Calculated properties

crystal & symmetry & case & theory & remark & electron affinity χ [eV] & experiment \\
\hline
SC16 GaAs(110) slab & - & t_film = 4.9 Å & LDA & doubtful: the cells may differ in a second way, such as a distortion that only some of them made, so their differences needn't come from the stated change & 4.54 & GaAs (F-43m): electron affinity = 4.07 eV (single crystal, (110) face, photoelectric threshold minus gap) \\
CsBiF6(11-20) slab & R-3, No. 148 & t_film = 4.1 Å & r2SCAN+rVV10 & - & 6.22 & - \\
zinc-blende GaN & F-43m & (110) surface, 6.4 Å film & PBEsol & - & 4.30 & GaN (P63mc): electron affinity = 4.1 eV (n-type) \\
NbOI2 & C2 & sheet, 2 layers & PBE+D3(BJ) & - & 4.42 & - \\